Simulation summary

[HSE06] Si3N4 on (1-100) GaN, N atom (bonded to 3 Si at 1.76 to 1.78 Å; 5.5 Å into the amorphous Si3N4 from the interface) in a stack (remark: one small model of the interface): IAO partial charge on N in the ground state = -1.12 e